Computed values

When the reactant complex of the gas-phase oxidative addition CoCp(CO) + CH3OH → CoH(CH3O)Cp(CO) (triplet) is calculated with r2SCAN-D4//ωB97X-D3(BJ) (remark: not checked against measurements), the H_rel (298 K, separated reactants as zero) is -37.8 kJ/mol. When the pre-reaction complex for the gas-phase abstraction reaction MoF6 + SiCl3 → MoF5 + SiCl3F (doublet) is calculated with ωB97M-V//ωB97X-D3(BJ) (remark: not checked against measurements), the H_rel (298 K, separated reactants as zero) is -5.9 kJ/mol. We ran r2SCAN-D4//ωB97X-D3(BJ) on the pre-reaction complex of the gas-phase oxidative addition Ru(CO)4 + CH3CH2I → Ru(C2H5)I(CO)4 (singlet) (remark: not checked against measurements) and found that its H_rel (298 K, separated reactants as zero) is -74.2 kJ/mol. We ran ωB97M-V//ωB97X-D3(BJ) on the pre-reaction complex of the gas-phase oxidative addition Ru(CO)4 + CH3OH → RuH(CH3O)(CO)4 (singlet) (remark: not checked against measurements) and found that its H_rel (298 K, separated reactants as zero) is -37.5 kJ/mol. We ran PBE0-D3(BJ)//ωB97X-D3(BJ) on the pre-reaction complex for the gas-phase abstraction reaction RhCl(CO)2 + SiH3 → Rh(CO)2 + SiH3Cl (doublet) (remark: not checked against measurements) and found that its H_rel (298 K, separated reactants as zero) is -168.1 kJ/mol. When the reactant complex for Al(CH3)3 + Si(OH)(CH3)(OSiH3)2 → Al(OSi(CH3)(OSiH3)2)(CH3)2 + CH4 in the gas phase (singlet; second reactant: a molecular model of a silanol beside a methyl; surface modeled: a low-k organosilicate) is calculated with ωB97M-V//ωB97X-D3(BJ) (remark: not checked against measurements), the H_rel (298 K, separated reactants as zero) is -78.0 kJ/mol. When the entrance-channel complex for gas-phase MoOCl4 + SiH(OSiH3)3 → MoO(Si(OSiH3)3)Cl3 + HCl (singlet; second reactant: a molecular model of a hydride; surface modeled: silica) is calculated with PBE0-D3(BJ)//ωB97X-D3(BJ) (remark: not checked against measurements), the H_rel (298 K, separated reactants as zero) is -41.4 kJ/mol. We ran PBE0-D3(BJ)//ωB97X-D3(BJ) on the product complex of the gas-phase protolysis Hf(N(CH3)2)4 + HCl → Hf(N(CH3)2)3Cl + HN(CH3)2 (singlet) (remark: not checked against measurements) and found that its H_rel (298 K, separated reactants as zero) is -179.0 kJ/mol. We ran PBE0-D3(BJ)//ωB97X-D3(BJ) on an intermediate local minimum on the PES of the gas-phase insertion ScCl3 + SiF2 → Sc(SiClF2)Cl2 (singlet, with both the old and the new bonds) (remark: not checked against measurements) and found that its H_rel (298 K, separated reactants as zero) is -98.3 kJ/mol. When the exit-channel complex of the gas-phase In(CH3)3 + SiH2I2 → In(CH3)2I + SiH2ICH3 ligand exchange (singlet) is calculated with PW6B95-D3(BJ)//ωB97X-D3(BJ) (remark: not checked against measurements), the H_rel (298 K, separated reactants as zero) is -150.4 kJ/mol. We ran PBE0-D3(BJ)//ωB97X-D3(BJ) on the product complex of the gas-phase abstraction WF6 + H → WF5 + HF (doublet) (remark: not checked against measurements; strong spin-orbit coupling is left out) and found that its H_rel (298 K, separated reactants as zero) is -101.6 kJ/mol. We ran PW6B95-D3(BJ)//ωB97X-D3(BJ) on the reactant complex of the gas-phase reaction Ru(tmm)(CO)2 + SiH3NHSiH3 → RuH(N(SiH3)2)(tmm)(CO)2 (singlet; second reactant: a molecular model of an imide bridge; surface modeled: silicon nitride; tmm: trimethylenemethane) (remark: not checked against measurements) and found that its H_rel (298 K, separated reactants as zero) is -114.0 kJ/mol. When the reactant complex of the gas-phase oxidative addition Rh(C2H4)(acac) + NH3 → RhH(C2H4)(acac)(NH2) (singlet; acac: acetylacetonate) is calculated with ωB97M-V//ωB97X-D3(BJ) (remark: not checked against measurements), the H_rel (298 K, separated reactants as zero) is -143.8 kJ/mol. When the initial complex of Co(CH2CHCH2)(CO)3 with Al(CH3)2Cl on the gas-phase ligand-exchange pathway to CoCl(CO)3 + Al(CH2CHCH2)(CH3)2 (singlet) is calculated with PW6B95-D3(BJ)//ωB97X-D3(BJ) (remark: not checked against measurements), the H_rel (298 K, separated reactants as zero) is -42.7 kJ/mol. When the product complex of the gas-phase silylation Ru(Me-amd)2(CO)2 + SiH4 → Ru(Me-amd)(SiH3)(CO)2 + HMe-amd (singlet; HMe-amd: N,N'-dimethylacetamidine, Me-amd: N,N'-dimethylacetamidinate) is calculated with ωB97M-V//ωB97X-D3(BJ) (remark: not checked against measurements), the H_rel (298 K, separated reactants as zero) is -94.8 kJ/mol. We ran PW6B95-D3(BJ)//ωB97X-D3(BJ) (ωB97X-V for some structures) on the reactant complex of the gas-phase oxidative addition Ru(PhEt) + CH3OH → RuH(CH3O)(PhEt) (triplet; PhEt: ethylbenzene) (remark: not checked against measurements) and found that its H_rel (298 K, separated reactants as zero) is -54.5 kJ/mol. We ran r2SCAN-D4//ωB97X-D3(BJ) on an intermediate of the gas-phase ligand exchange Pt(CH3)3Cp + AlH3 → PtH(CH3)2Cp + AlH2(CH3) (singlet, with both the old and the new bonds) (remark: not checked against measurements) and found that its H_rel (298 K, separated reactants as zero) is -46.3 kJ/mol. When the reactant complex of the gas-phase protolysis Cu(acac)2 + CH3OH → Cu(CH3O)(acac) + Hacac (doublet; Hacac: acetylacetone (enol), acac: acetylacetonate) is calculated with PW6B95-D3(BJ)//ωB97X-D3(BJ) (remark: not checked against measurements), the H_rel (298 K, separated reactants as zero) is -27.0 kJ/mol. We ran PW6B95-D3(BJ)//ωB97X-D3(BJ) on an intermediate in the gas-phase formation of TiHCl3 and AlH2(CH3) from Ti(CH3)Cl3 and AlH3 via ligand exchange (singlet, with both the old and the new bonds) (remark: not checked against measurements) and found that its H_rel (298 K, separated reactants as zero) is -51.0 kJ/mol. When the product complex of the gas-phase ligand exchange HfCl4 + Al(N(CH3)2)3 → Hf(N(CH3)2)Cl3 + Al(N(CH3)2)2Cl (singlet) is calculated with r2SCAN-D4//ωB97X-D3(BJ) (remark: not checked against measurements), the H_rel (298 K, separated reactants as zero) is -183.9 kJ/mol. When the reactant complex of the gas-phase oxidative addition Co(CO)2(NO) + H2O → CoH(OH)(CO)2(NO) (singlet) is calculated with PBE0-D3(BJ)//ωB97X-D3(BJ) (remark: not checked against measurements; spin-contaminated), the H_rel (298 K, separated reactants as zero) is -50.8 kJ/mol. When the reactant complex of the gas-phase reaction RuO4 + Si(NH2)(OSiH3)3 → RuO3(OSi(OSiH3)3)(NH2) (singlet; second reactant: a molecular model of an amino group on oxide; surface modeled: silicon oxynitride) is calculated with r2SCAN-D4//ωB97X-D3(BJ) (remark: not checked against measurements), the H_rel (298 K, separated reactants as zero) is -20.9 kJ/mol. When the pre-reaction complex for the gas-phase abstraction reaction GeCl2 + SiH3 → GeCl + SiH3Cl (doublet) is calculated with PBE0-D3(BJ)//ωB97X-D3(BJ) (remark: not checked against measurements), the H_rel (298 K, separated reactants as zero) is -122.7 kJ/mol. When the reactant complex of the gas-phase ligand exchange Si(CH3)3(N(CH3)2) + AlH3 → SiH(CH3)3 + AlH2(N(CH3)2) (singlet) is calculated with PW6B95-D3(BJ)//ωB97X-D3(BJ) (remark: not checked against measurements), the H_rel (298 K, separated reactants as zero) is -126.1 kJ/mol.